PET-OMat-S (machine-learned potential) gives GeSi2 (I4_1/amd, #141) (uniaxially strained by -1% along [100]) an energy relative to the unstrained cell of 1.006 meV/atom and a uniaxial stress, positive in tension of -1.469 GPa.